Simulation summary

Compound & Symmetry & System & Functional & Remark & Substitutional energy [eV] \\
\hline
rhombohedral As1 Cd1 Sb1 Sn1 & R3m & Zn replacing Cd, substituted fraction x = 1/7 & SevenNet-l3i5 (machine-learned potential) & - & -0.14 \\
rutile VO2 & P42/mnm & S substituting for O, 1 in 16 & r2SCAN & doubtful & 3.47 \\
monoclinic Mo1 Nb1 Se6 W1 & Cm & Bi replacing Se (site 3 of 6), substituted fraction x = 1/18 & r2SCAN+D3(BJ) & - & 2.28 \\
trigonal S2 Se6 Ta1 W3 & P3m1 & N replacing S (site 2 of 2), substituted fraction x = 1/6 & LDA & doubtful: it includes the strain energy of another functional's geometry & 1.36 \\
Y3Rh2NiIn3 & P31m & Sc substituting for Y, 1 in 9 & rev-vdW-DF2 & doubtful: it includes the strain energy of another functional's geometry & 0.26 \\
monoclinic ordered In0.125Ga0.875N & Pm & C replacing N (site 7 of 8), substituted fraction x = 1/16 & r2SCAN+D3(BJ) & - & 3.62 \\
orthorhombic ordered W0.2Mo0.8Ge2 & Fmmm & As replacing Ge (next to 5 Ge, 2 Mo and 3 W), substituted fraction x = 1/30 & r2SCAN+SOC & doubtful: it includes the strain energy of another functional's geometry & 0.22 \\
orthorhombic Ba1 Cu3 O4 & Cmmm & Fe replacing Cu (site 2 of 2), substituted fraction x = 1/12 & PBEsol & - & -1.19 \\
orthorhombic As3 Cu4 Ge1 Sr2 & C222 & Hf replacing Sr, substituted fraction x = 1/6 & r2SCAN & - & 2.17 \\
tetragonal Al5 Co1 Cu1 Ni3 & P4mm & Au replacing Ni (site 1 of 3), substituted fraction x = 1/12 & SevenNet-l3i5 (machine-learned potential) & - & 1.12 \\
hexagonal Cu1 Ge2 La2 Ni1 & P-6m2 & Zr replacing La, substituted fraction x = 1/8 & r2SCAN & - & 0.90 \\
orthorhombic As1 Ga1 In3 P3 & Amm2 & Ti replacing Ga, substituted fraction x = 1/4 & r2SCAN & - & 0.07 \\
ScPdAg & I4mm & Pt substituting for Pd, 1 in 9 & BEEF-vdW & doubtful: it includes the strain energy of another functional's geometry & -0.50 \\
VWN2 & P3m1 & Ti substituting for V (site 3 of 3), 1 in 12 & r2SCAN+rVV10 & doubtful: it includes the strain energy of another functional's geometry & -1.25 \\
ordered Hf0.5Ti0.5S2 & - & Ta replacing Hf in a sheet, substituted fraction x = 1/6 & PET-OMat-S (machine-learned potential) & - & 1.49 \\
SnGe5SeTe5 & P1 & Bi substituting for Ge (site 4 of 5), 1 in 10 & SevenNet-0 (machine-learned potential) & - & -0.11 \\
Ta4NbC4 & I4/m & B substituting for C, 1 in 16 & r2SCAN & - & 0.28 \\
Li2AlBS4 & I-4 & Si substituting for B, 1 in 8 & SevenNet-l3i5 (machine-learned potential) & - & -0.60 \\
ScAuSnS2Se & Cmcm & Ag substituting for Au, 1 in 6 & r2SCAN & - & -0.03 \\
IrRh2Pt & P4/mmm & Mn substituting for Rh, 1 in 16 & r2SCAN-L & doubtful: it includes the strain energy of another functional's geometry & -0.82 \\
rhombohedral Cl2 Mg2 Te1 & R-3m & Bi replacing Te, substituted fraction x = 1/7 & SCAN+rVV10 & doubtful: it includes the strain energy of another functional's geometry & 2.26 \\
monoclinic S2 Sb6 Te7 & C2/m & P replacing Te (site 2 of 4), substituted fraction x = 1/21 & PBEsol+D3(BJ) & doubtful: it includes the strain energy of another functional's geometry & 1.13 \\
Mg2NiCu3 & R-3m & Al substituting for Mg, 1 in 8 & PET-MAD-S 1.6 (machine-learned potential) & - & -0.08 \\
rhombohedral BiFeO3 & - & Pt replacing Fe, substituted fraction x = 1/8 & PBEsol & - & 2.85 \\